DFT results

According to r2SCAN+D3(BJ)+SOC, monoclinic YSc5Ga2N8 [Cm] has a calculated largest spacing between adjacent energy levels near the Fermi level of 0.965 eV and a calculated HOMO-LUMO energy gap ΔEHL of 0.965 eV. According to HSE06 hybrid DFT, the Te_Cl defect (site 2 of 2) in tetragonal Fr2AsCl5 [I4mm] (1 out of 20) has a calculated largest spacing between adjacent energy levels near the Fermi level of 2.218 eV, a calculated HOMO-LUMO energy gap ΔEHL of 1.452 eV, a total magnetic moment per cell of 1 Bohr magnetons and a largest local magnetic moment (spin contribution) of 0.497 Bohr magnetons. According to HSE06 hybrid DFT, the Ru_Rh defect in cubic KSrRhH6 [F-43m] (1 out of 8) (remark: doubtful) has a calculated largest spacing between adjacent energy levels near the Fermi level of 1.940 eV. At the DFT (PBEsol) level, the Hg_Ag defect in tetragonal AgAlSiSe4 [I-4] (1 out of 5) shows a calculated largest spacing between adjacent energy levels near the Fermi level of 1.292 eV and a calculated HOMO-LUMO energy gap ΔEHL of 0.000 eV.